crystal	space group	functional	B0 [GPa]
MgZr4N5	I4/m	r2SCAN meta-GGA	243
C28H26Si2	P-1	r²SCAN+rVV10	10
KBeP3O9	P2_12_12_1, no. 19	r2SCAN meta-GGA	36
Dy2O2(SO4)	C2/c, no. 15	r2SCAN meta-GGA	138
copper vanadium germanide Cu2VGe	P4/mmm, no. 123	r2SCAN meta-GGA	135
CaEu2SbO6	P2_1/c, no. 14	r2SCAN meta-GGA	138
K3Au3Bi2	R-3m	r²SCAN+rVV10	24
Mg2AgAu4Al	R-3m	r2SCAN meta-GGA	110
Y3Pd2Si3	Cmcm	r2SCAN meta-GGA	103
lanthanum yttrium aluminum oxide La2YAlO	P4/mmm, no. 123	r2SCAN meta-GGA	74
palladium bismuth antimonide Pd8BiSb2	P-1, no. 2	r2SCAN meta-GGA	142
CaNiCN	P4/nmm	r2SCAN meta-GGA	155